r2SCAN+U run on MnSi2O6 (space group P42/mnm), (110) surface finished: VBM depth below vacuum = 7.69 eV
r²SCAN run on trigonal MgBe2As2 (space group P-3m1), (0001) surface finished: VBM depth below vacuum = 4.70 eV
r²SCAN run on scheelite-type silver perrhenate, (112) surface finished: VBM depth below vacuum = 7.34 eV
r2SCAN+U run on cubic nickel germanate (space group Fd-3m), (100) surface finished: VBM depth below vacuum = 6.97 eV
r2SCAN+rVV10 run on orthorhombic GaGeI (space group Cmcm), (010) surface finished: VBM depth below vacuum = 4.37 eV
r²SCAN run on hexagonal InGaO3 (space group P63/mmc), (10-10) surface finished: VBM depth below vacuum = 6.18 eV
r2SCAN+rVV10 run on orthorhombic PbIn2Te2Se2 (space group Cccm), (011) surface finished: VBM depth below vacuum = 6.12 eV
r2SCAN+rVV10 run on BaCdO2 (space group Pnma), (101) surface finished: VBM depth below vacuum = 3.11 eV
r2SCAN+rVV10 run on orthorhombic Mg2ZnS3 (space group Cmc21), (110) surface finished: VBM depth below vacuum = 6.74 eV
r2SCAN+rVV10 run on monoclinic AgZnGaTe3 (space group Cm), (010) surface finished: VBM depth below vacuum = 5.32 eV
r²SCAN run on tetragonal Tl2SeBr6 (space group I4/m), (101) surface finished: VBM depth below vacuum = 6.82 eV
r2SCAN+U run on LiNi3AlO5 (space group C2/m), (151) surface finished: VBM depth below vacuum = 5.21 eV
r²SCAN run on Sr2Nb2O7 (space group Cmc21), (010) surface finished: VBM depth below vacuum = 6.85 eV
r2SCAN+rVV10 run on orthorhombic aluminum tetraoxycarbide (space group Cmc21), (010) surface finished: VBM depth below vacuum = 5.50 eV
r2SCAN+rVV10 run on Sb2TeS2 (space group C2/m), (100) surface finished: VBM depth below vacuum = 5.38 eV
r²SCAN run on orthorhombic BaZnGeSe4 (space group Ama2), (110) surface finished: VBM depth below vacuum = 5.80 eV
r²SCAN run on monoclinic Na4GaAl2Si3O12Br (space group Cc), (010) surface finished: VBM depth below vacuum = 5.75 eV
r²SCAN run on SmSc(BO3)2 (space group R-3), (10-14) surface (remark: 4f levels left out) finished: VBM depth below vacuum = 6.32 eV
r²SCAN run on tetragonal Ga2TeS2 (space group I41md), (110) surface finished: VBM depth below vacuum = 5.73 eV
r2SCAN+U run on SrCaMn(PO4)2 (space group P-1), (01-1) surface finished: VBM depth below vacuum = 5.92 eV
r²SCAN run on monoclinic KV3O7 (space group C2/m), (001) surface finished: VBM depth below vacuum = 4.07 eV
r2SCAN+U run on Li2NiO2 (space group P-3m1), (0001) surface finished: VBM depth below vacuum = 3.29 eV
r²SCAN run on orthorhombic indium phosphate (space group Pnma), (110) surface finished: VBM depth below vacuum = 7.54 eV
r2SCAN+rVV10 run on orthorhombic CaY2Ge4O12 (space group Cmme), (021) surface finished: VBM depth below vacuum = 6.44 eV
r²SCAN run on rock-salt cadmium oxide, (100) surface finished: VBM depth below vacuum = 4.98 eV
r²SCAN run on monoclinic lithium stannate, (001) surface finished: VBM depth below vacuum = 4.89 eV
r²SCAN run on kyawthuite (BiSbO4) (space group C2/c), (100) surface finished: VBM depth below vacuum = 5.62 eV
r²SCAN run on CuGa3As2Se2 (space group P-4m2), (001) surface finished: VBM depth below vacuum = 5.79 eV
r2SCAN+rVV10 run on hexagonal Ca3BiN (space group P63/mmc), (10-10) surface finished: VBM depth below vacuum = 3.74 eV
r²SCAN run on tetragonal zinc cyanamide (space group I-42d), (110) surface finished: VBM depth below vacuum = 6.31 eV
r²SCAN run on orthorhombic Ho2AgO4 (space group Cmce), (311) surface (remark: 4f levels left out) finished: VBM depth below vacuum = 5.30 eV
r²SCAN run on cotunnite-type calcium fluoride, (011) surface finished: VBM depth below vacuum = 8.36 eV [measured: CaF2 (Fm-3m): ionisation energy = 11.96 eV (printed as work function, counted from valence band top)]